Computed values

Within SG4, Mo1 Nb2 Ta1 [C2/m, No. 12] (in the unit cell of Nb2WMo) is found to have an electronic density of states near the Fermi level (within about 0.2 eV) of 1.103 states/eV per atom and an average Fermi velocity of 5.480 10⁵ m/s. Within mBEEF, C1 Hf4 O3 [P4/mmm, No. 123] is found to have an electronic density of states near the Fermi level (within about 0.2 eV) of 0.385 states/eV per atom. ordered Sn0.125Si0.375Ge0.5 [P3m1, No. 156] was studied in BEEF-vdW, where its electronic density of states near the Fermi level (within about 0.2 eV) equals 0.098 states/eV per atom. IrCu2Zn [I4/mmm] was studied in HSE, where its electronic density of states near the Fermi level (within about 0.2 eV) equals 0.381 states/eV per atom and its average Fermi velocity equals 6.127 10⁵ m/s. Hf1 W1 [P2_1/m, No. 11] was studied in TM, where its electronic density of states near the Fermi level (within about 0.2 eV) equals 0.980 states/eV per atom and its average Fermi velocity equals 3.679 10⁵ m/s. Nb1 Ta4 W1 [P4/mmm, No. 123] was studied in LDA, where its electronic density of states near the Fermi level (within about 0.2 eV) equals 1.153 states/eV per atom. Within OFR2, ordered Sn0.5Ge0.5N [P6_3/mmc, No. 194] is found to have an electronic density of states near the Fermi level (within about 0.2 eV) of 0.086 states/eV per atom. Within LDA, Al1 Ca3 N3 [P4/mmm, No. 123] is found to have an electronic density of states near the Fermi level (within about 0.2 eV) of 0.271 states/eV per atom.